[r²SCAN+rVV10] cubic scandium mononitride(100) surface: electron affinity (semilocal DFT) = 3.52 eV, E_vac − E_VBM (semilocal DFT) = 3.82 eV
[r²SCAN+U+rVV10] Ni3(Se2O7)(SeO4)2 [C2/c], (001) surface: electron affinity (semilocal DFT) = 4.12 eV, E_vac − E_VBM (semilocal DFT) = 7.09 eV
[r²SCAN+rVV10] rock-salt barium telluride(100) surface [Fm-3m]: electron affinity (semilocal DFT) = 2.67 eV, E_vac − E_VBM (semilocal DFT) = 4.58 eV [expt.: BaTe (cubic, Fm-3m): electron affinity = 1.43 eV (298 K), ionisation energy = 4.8 eV (298 K, photoelectric threshold)]
[r²SCAN+rVV10] Cs6Li5AlAs2Te2Se2(001) surface [Pma2]: electron affinity (semilocal DFT) = -0.10 eV, E_vac − E_VBM (semilocal DFT) = 1.53 eV
[r²SCAN+rVV10] Ag2HgSnTeS3(110) surface [Cm] (remark: from the mean of two faces 0.5 eV apart; a learned potential puts a cut that couldn't be used 0.06 J/m² lower): electron affinity (semilocal DFT) = 5.07 eV, E_vac − E_VBM (semilocal DFT) = 5.26 eV
[r²SCAN+rVV10] PbTiSnO6(11-1) surface [P-1] (remark: about 0.7 eV more on a face of like energy): electron affinity (semilocal DFT) = 5.52 eV, E_vac − E_VBM (semilocal DFT) = 7.59 eV
[r²SCAN+rVV10] Cu2ZnSnS4 [I-42m], (001) surface: electron affinity (semilocal DFT) = 4.52 eV, E_vac − E_VBM (semilocal DFT) = 4.87 eV [expt.: Cu2ZnSnS4 (I-4): ionisation energy = 5.28 eV (single crystal, XPS)]
[r²SCAN+rVV10] CaRu2O6 [P-31m], (0001) surface (remark: about 0.4 eV less on a face of like energy): electron affinity (semilocal DFT) = 5.59 eV, E_vac − E_VBM (semilocal DFT) = 6.67 eV
[r²SCAN+U+rVV10] NiNb2O6 (nickel niobate) [P4_2/mnm], (110) surface plane (remark: about 0.8 eV less on a face of like energy; the crystal distorts in a learned potential): electron affinity (semilocal DFT) = 5.06 eV, E_vac − E_VBM (semilocal DFT) = 7.72 eV
[r²SCAN+rVV10] CsCl-type cesium iodide(110) surface: electron affinity (semilocal DFT) = 0.93 eV, E_vac − E_VBM (semilocal DFT) = 5.45 eV [expt.: CsI (Pm-3m): electron affinity = 0.1 eV, ionisation energy = 6.4 eV (photoemission threshold)]
[r²SCAN+rVV10] K6MgTa2(PO4)6(0001) surface [R-3]: electron affinity (semilocal DFT) = 1.42 eV, E_vac − E_VBM (semilocal DFT) = 5.56 eV
[r²SCAN+rVV10] Li2HgCl4(010) surface [Imma] (remark: from the mean of two faces 0.6 eV apart): electron affinity (semilocal DFT) = 4.57 eV, E_vac − E_VBM (semilocal DFT) = 7.18 eV